First-principles data

PBEsol run on TiCoPtGa in I-4m2 finished: bulk elastic modulus = 211 GPa
PBEsol run on ordered Cd0.2Hg0.2Zn0.6S in Imm2 finished: bulk elastic modulus = 71 GPa
HSE06 run on CaAl2SiSn in P3m1 finished: bulk elastic modulus = 56 GPa
PBEsol run on LaCo2GeSi in I4mm finished: bulk elastic modulus = 128 GPa
PBEsol run on K2ZrTaO6 in Fm-3m finished: bulk elastic modulus = 167 GPa
MACE-MPA-0 (machine-learned potential) run on PdAgN2 in R-3m finished: bulk elastic modulus = 135 GPa
HSE12s run on TiCu3 in Fm-3m finished: bulk elastic modulus = 133 GPa
PBEsol run on Al3PAs2 in I-4m2 finished: bulk elastic modulus = 77 GPa